Computed values

Q: What does LAK give for a (100)-oriented AgBGeO4 surface (#82) (slab thickness = 12.1 Å)?
A: The CBM depth below vacuum is 3.4 eV.

Q: What does DFT (LDA) give for the (010) surface of In3AsS3 (Cm) (8.1 Å film)?
A: The CBM depth below vacuum is 4.7 eV.

Q: What does DFT-HSE06 give for a (11-20)-oriented MgPb2S2Se surface (#156) (slab thickness = 10.1 Å)?
A: The CBM depth below vacuum is 3.5 eV.

Q: What does HSE12 give for a (110) thin film of KNa2P (thickness t ≈ 8 Å (ordered-cell indices))?
A: The CBM depth below vacuum is 2.5 eV.